Computed values

1. cubic ordered Ti0.25Zr0.75 in Pm-3m: DFT-r2SCAN e-ph resistivity at 300 K (I ∥ ab) 43.09 uOhm cm, phonon-limited electrical resistivity ρ_c at 300 K 43.37 uOhm cm, electron-phonon coupling strength λ 1.336, electron mean free path λ (300 K) 1.671 nm